First-principles data

[DFT (r2SCAN)] YGa3 (C2/m), neutral interstitial He (He_i), 36 atoms/cell: maximum host-atom displacement Δr_max = 0.211 Å
[rigid-ion Morse (force field)] Ni2Ge3O8 (C2/m), (100) surface, 9.4 Å film: surface energy γ = 0.93 J/m2